{"formula": "Ga2Ge2O7(010) slab", "sg": "P21/c, monoclinic", "case": "film thickness 14.6 Å", "xc": "DFT (LDA)", "remark": "doubtful: it includes the strain energy of another functional's geometry", "surface energy σ [J/m²]": 1.2}
{"formula": "Al2Ta3ZrC2(11-20) slab", "sg": "P3m1, trigonal", "case": "film thickness 6.2 Å", "xc": "HISS", "remark": "doubtful: it includes the strain energy of another functional's geometry", "surface energy σ [J/m²]": 2.8}
{"formula": "HfSc2Ca3As6(010) slab", "sg": "C2/m, monoclinic", "case": "film thickness 11.8 Å", "xc": "r2SCAN+SOC", "remark": "doubtful: it includes the strain energy of another functional's geometry", "surface energy σ [J/m²]": 0.8}
{"formula": "CuAuSeS3(001) slab", "sg": "P21/m, monoclinic", "case": "film thickness 15.3 Å", "xc": "DFT-PBEsol", "surface energy σ [J/m²]": 0.3}
{"formula": "HgZrS2(11-20) slab", "sg": "R-3m, rhombohedral", "case": "film thickness 3.6 Å", "xc": "DFT-PBEsol", "surface energy σ [J/m²]": 0.5}
{"formula": "SnCdPb2Se4(11-20) slab", "sg": "R3m, rhombohedral", "case": "film thickness 4.2 Å", "xc": "DFT-HSE06", "surface energy σ [J/m²]": 0.1}
{"formula": "Sn2AuPdSr(100) slab", "sg": "P4/nmm, tetragonal", "case": "film thickness 4.7 Å", "xc": "DFT-r2SCAN", "surface energy σ [J/m²]": 0.8}
{"formula": "InZr2Mg(100) slab", "sg": "I4/mmm, tetragonal", "case": "film thickness 10.9 Å", "xc": "PET-OMat-S (machine-learned potential)", "surface energy σ [J/m²]": 1.3}
{"formula": "Mg4Y3Cu2", "sg": "C2/m", "case": "(100) surface, 7.7 Å film", "xc": "DFT-r2SCAN", "surface energy σ [J/m²]": 1.0}
{"formula": "CdPb4S5(100) slab", "sg": "Immm, orthorhombic", "case": "film thickness 4.1 Å", "xc": "PET-MAD-S 1.6 (machine-learned potential)", "remark": "doubtful: the cells may differ in a second way, such as a distortion that only some of them made, so their differences needn't come from the stated change", "surface energy σ [J/m²]": 0.2}
{"formula": "InAuZr(10-10) slab", "sg": "P-62m, hexagonal", "case": "film thickness 12.4 Å", "xc": "DFT-PBEsol", "surface energy σ [J/m²]": 1.6}
{"formula": "In2Ni4Sr(101) slab", "sg": "I4/mcm, tetragonal", "case": "film thickness 13.8 Å", "xc": "DFT-HSE06", "remark": "doubtful: it includes the strain energy of another functional's geometry", "surface energy σ [J/m²]": 1.1}
{"formula": "Ga4Rh(110) slab", "sg": "P-421c, tetragonal", "case": "film thickness 10.5 Å", "xc": "DFT-HSE06", "remark": "doubtful: it includes the strain energy of another functional's geometry", "surface energy σ [J/m²]": 0.8}
{"formula": "Al7Ag4(001) slab", "sg": "C2/m, monoclinic", "case": "film thickness 6.6 Å", "xc": "EAM (force field)", "surface energy σ [J/m²]": 1.1}
{"formula": "La4YGa5", "sg": "P4/mmm", "case": "(110) surface, 10.3 Å film", "xc": "AM05", "remark": "doubtful: it includes the strain energy of another functional's geometry", "surface energy σ [J/m²]": 1.0}
{"formula": "SnCuPd4(010) slab", "sg": "C2/m, monoclinic", "case": "film thickness 8.6 Å", "xc": "AM05", "remark": "doubtful: it includes the strain energy of another functional's geometry", "surface energy σ [J/m²]": 1.7}
{"formula": "CaF2", "sg": "Fm-3m", "case": "(311) surface, 11.5 Å film", "measured": "CaF2 (fluorite, Fm-3m): surface energy = 0.45 J/m² (controlled cleavage)", "xc": "PET-OMat-S+D3(BJ) (machine-learned potential)", "surface energy σ [J/m²]": 1.2}
{"formula": "Cu4Sc3Si2(10-10) slab", "sg": "P-62m, hexagonal", "case": "film thickness 5.5 Å", "xc": "DFT-r2SCAN", "surface energy σ [J/m²]": 1.9}
{"formula": "Rb3RhH6", "sg": "Fm-3m", "case": "(110) surface, 9.1 Å film", "xc": "DFT-PBEsol", "surface energy σ [J/m²]": 0.4}
{"formula": "Ga2CuAuLa(110) slab", "sg": "P4/nmm, tetragonal", "case": "film thickness 6.5 Å", "xc": "DFT-PBEsol", "surface energy σ [J/m²]": 1.3}
{"formula": "MoTaN2(11-20) slab", "sg": "P-6m2, hexagonal", "case": "film thickness 4.3 Å", "xc": "DFT-r2SCAN", "surface energy σ [J/m²]": 2.7}
{"formula": "Ca4YIn5", "sg": "P4/mmm", "case": "(110) surface, 8.0 Å film", "xc": "SevenNet-l3i5 (machine-learned potential)", "surface energy σ [J/m²]": 0.5}
{"formula": "GaCoZr2(100) slab", "sg": "P21/m, monoclinic", "case": "film thickness 10.2 Å", "xc": "r2SCAN+rVV10", "remark": "doubtful: it includes the strain energy of another functional's geometry", "surface energy σ [J/m²]": 1.6}
{"formula": "CuIrMg3(110) slab", "sg": "Cmcm, orthorhombic", "case": "film thickness 8.6 Å", "xc": "DFT-r2SCAN", "surface energy σ [J/m²]": 1.2}